GGA-PBEsol run on ordered W0.5Mo0.5Si2 (P2) finished: bulk modulus B0 = 229 GPa